According to transition-state theory on HSE06-D3(BJ)//r²SCAN+rVV10, the etch step (*Si)3SiCl + HF(g) → (*Si)2SiClF + *SiH (HF breaking the Si-Si back bond) on Si(111) whose top-layer Si atoms each carry one Cl (1.15 nm^2 surface supercell) (remark: r2SCAN+rVV10 missed its lab check on barriers; a higher saddle may lie on the way; other bonds change too) has a log10 of the rate of passing over the activation barrier in s⁻¹ per available site, gas reactant at 1 Torr, 25 °C of -36.0, a log10 of the rate of passing over the activation barrier in s⁻¹ per available site, gas reactant at 1 Torr, 250 °C of -19.4, a log10 of the rate of passing over the activation barrier in s⁻¹ per available site, gas reactant at 1 Torr, 600 °C of -10.5 and a base-10 logarithm of the forward rate constant in s⁻¹ at 25 °C, with the adsorbed state as the initial state of -29.6.
According to transition-state theory on ωB97M-V//r²SCAN+rVV10, the reaction O-H* + SiH2I2 → O-SiH2I* + HI (first ligand exchange) on amorphous SiO2 with 4.1 OH per nm² (1.45 nm² cell) (remark: r2SCAN+rVV10 missed its lab check on barriers; one patch of a glass that a learned potential made) has a log10 of the gas-surface reaction rate in s⁻¹ per free site at a reactant gas pressure of 1 Torr and 100 °C of -4.1, a log10 of the gas-surface reaction rate in s⁻¹ per free site at a reactant gas pressure of 1 Torr and 200 °C of -3.3, a log10 of the gas-surface reaction rate in s⁻¹ per free site at a reactant gas pressure of 1 Torr and 300 °C of -2.8, a log10 of the gas-surface reaction rate in s⁻¹ per free site at a reactant gas pressure of 1 Torr and 400 °C of -2.4, a base-10 logarithm of the rate constant (s⁻¹) at 100 °C, with the adsorbed state as the initial state of -1.3 and a base-10 logarithm of the rate constant (s⁻¹) at 200 °C, with the adsorbed state as the initial state of 1.4.